Computed values

the reaction SiH2CH3* → CH3* + SiH2* on Si-terminated HfSi(210) (axes b < c < a)
functional: harmonic transition-state theory on RPBE//rev-vdW-DF2
remark: the barrier may be far too high, as the path may not begin at the reactant's lowest pose
log10 of the forward rate constant in s⁻¹ (200 °C): -1.2
log10 of the forward rate constant in s⁻¹ (300 °C): 1.3
log10 of the forward rate constant in s⁻¹ (400 °C): 3.0
log10 of the backward rate constant in s⁻¹ (300 °C, per site at unit coverages): 9.3

reaction Cu(acac)2* → Cu(acac)* + acac* on Al-terminated θ-CuAl2(001), acac: acetylacetonate
functional: harmonic transition-state theory on rev-vdW-DF2
remark: this method missed its lab check on barriers; a bond is so stretched that an adsorbate may be little more than its pieces; the saddle has no imaginary mode on a rigid slab; the surface itself rearranges; it probably has a faster way to split
log10 of the forward rate constant in s⁻¹ (200 °C): 9.9
log10 of the forward rate constant in s⁻¹ (300 °C): 10.3
log10 of the forward rate constant in s⁻¹ (400 °C): 10.6

H transfer from adsorbed CHNH2 to the Si/Ti-terminated C54-TiSi2(131) surface (unit cell with a < b < c) to give CHNH* and H*
functional: harmonic transition-state theory on RPBE//rev-vdW-DF2
log10 of the forward rate constant in s⁻¹ (200 °C): 3.2
log10 of the forward rate constant in s⁻¹ (300 °C): 4.9
log10 of the forward rate constant in s⁻¹ (400 °C): 6.2
log10 of the backward rate constant in s⁻¹ (300 °C, per site at unit coverages): 4.2

I2_ad → 2 I_ad step on the Si-terminated (112) slab of tetragonal MoSi2
functional: harmonic transition-state theory on RPBE//rev-vdW-DF2
remark: the saddle is mainly another motion than the bond's breaking
log10 of the forward rate constant in s⁻¹ (200 °C): 11.0
log10 of the forward rate constant in s⁻¹ (300 °C): 11.2
log10 of the forward rate constant in s⁻¹ (400 °C): 11.3
log10 of the backward rate constant in s⁻¹ (300 °C, per site at unit coverages): -5.0
log10 of the reaction probability per collision from the gas (300 °C): 0.0